Computed values

According to SevenNet-l3i5 (machine-learned potential), Ga substituting for Sn in TlSnCl3 [R-3] (1 in 6) (remark: doubtful: it includes the strain energy of another functional's geometry) has a ΔE_sub of 0.3 eV.
At the SOGGA level, Hg6ZnCd5Se4Te8 [Fmm2] (remark: doubtful: it includes the strain energy of another functional's geometry) shows a formation energy referenced to the Pmm2 phases of Hg3Zn3Se2Te4 and Hg3Cd3Se2Te4 of 0.233 meV atom⁻¹.
At the r²SCAN level, a neutral interstitial H atom (H_i) in Pt4PdCu4 [I4/mmm] (supercell of 27 atoms) shows a maximum displacement of a host atom from its unrelaxed position of 0.029 Å.
According to GGA-PBEsol, the (001) surface of Cr2Hf2C3 [C2/m] (9.7 Å film) has a net magnetic moment μ of 0.2 μB/atom.
At the PET-OMat-S (machine-learned potential) level, FeCo4Ni8 [C2/m] shows a B_0 of 182 GPa.
At the HSE06 level, the (11-20) facet of BaMoSbO6 [P312] (slab thickness = 8.1 Å) (remark: doubtful: it includes the strain energy of another functional's geometry) shows a surface energy σ of 0.5 J m-2.
According to HSE06, the (11-20) facet of WMoCr [P3m1] (slab thickness = 8.6 Å) has a workfunction of 4.8 eV.
According to r²SCAN, the (001) facet of Ni8Te [I4/mmm] (slab thickness = 5.4 Å) has a surface energy σ of 1.8 J m-2.
According to PET-OMAD-S (machine-learned potential), the (101) facet of VAu3 [P4/nmm] (slab thickness = 9.1 Å) has a surface energy σ of 1.5 J m-2.
According to PBEsol+D3(BJ), a neutral B monovacancy (VB) in AlBN2 [P3m1] (supercell of 36 atoms) (remark: doubtful: the moment doesn't fit the electron count, so bands are partly filled on this k-mesh) has a theoretical max. energy gap near E_F of 3.793 eV and a theoretical energy gap between occupied and unoccupied states of 0.000 eV.
At the HSE06 level, a neutral Ga-on-Sc antisite (site 2 of 4) in Sc7GaN8 [C2/m] (32-atom cell, from the pure elements) (remark: doubtful: it includes the strain energy of another functional's geometry) shows a formation energy E_f of 4.3 eV.
According to optB88-vdW, the (001) facet of Ag8Al [I4/mmm] (slab thickness = 4.1 Å) has a theoretical band gap of 0.0 eV.
At the HSE12s level, Ce substituting for Ti in epsilon-Ti2N [P42/mnm] (6.25% Ce) shows a DOS within ~0.4 eV of E_F of 0.411 states/eV per atom.
According to r²SCAN, the (100) facet of Pb5S3SeTe [Imm2] (slab thickness = 4.3 Å) has a nearest-neighbor distance averaged over all atoms of 2.750 Å, a z_max − z_min of the slab's atomic positions of 2.446 Å and a minimum interatomic distance of 2.681 Å.
At the HSE06 level, Li5Y3 [Amm2] (remark: doubtful) shows a theoretical band gap of 0.0 eV.
At the r²SCAN level, substitutional Ba on the Ra site (BaRa) in Ra2YOsO6 [Fm-3m] (1 in every 8 substituted) (remark: not the ground state) shows an a of 8.450 Å, an avg. dopant–NN distance (12 neighbors) of 2.972 Å and a volume change per atom of -0.399 %.
According to GGA-PBEsol, substitutional O on the S site (OS) (site 2 of 4) in Cd8S4SeTe3 [Pm] (1 in every 8 substituted) has a theoretical energy gap between occupied and unoccupied states of 0.000 eV.
At the r²SCAN level, a neutral Ru monovacancy (VRu) (site 1 of 4) in Ru6CoCuAl8 [P4/mmm] (supercell of 32 atoms) shows a DOS within ~0.4 eV of E_F of 0.516 states/eV per atom.
At the LDA level, the (110) facet of Sc2Ag3 [I4/mmm] (slab thickness = 9.8 Å) (remark: doubtful: it includes the strain energy of another functional's geometry) shows a surface energy σ of 1.4 J m-2.
According to rVV10, a neutral O vacancy (site 1 of 4) in O2I [P21/c] (24-atom cell) has a theoretical max. energy gap near E_F of 1.130 eV and a theoretical energy gap between occupied and unoccupied states of 1.130 eV.
According to r²SCAN, the (111) facet of Sc6Sn2N [Fm-3m] (slab thickness = 15.4 Å) has a workfunction of 3.8 eV.
At the PET-MAD-S 1.6 (machine-learned potential) level, substitutional Zr on the La site (ZrLa) in SrLaY2Co [P2/m] (1 in every 6 substituted) shows a ΔE_sub of 0.5 eV.
According to r²SCAN, a neutral La vacancy (site 1 of 3) in La7Ir3 [P63mc] (40-atom cell) has an average nearest-neighbor outward relaxation at the defect site of 0.133 Å and a maximum displacement of a host atom from its unrelaxed position of 0.189 Å.
According to HSE06, a slab cut parallel to the (001) plane of TbScGe (thickness ≈ 8 Å, Y substituted for the outermost Tb) has a workfunction of 2.6 eV.